{"compound": "SiHCl3(ads) → SiHCl2(ads) + Cl(ads) on Si-terminated Mo3Si(110), PF3-precovered at 3.7 nm⁻²", "system": "A = 1.35 nm²", "method": "harmonic transition-state theory on RPBE//rev-vdW-DF2", "remark": "a lower path, on which other bonds change too, may exist", "log10 of the reverse reaction rate per site in s⁻¹ at unit coverages and 300 °C": 5.0}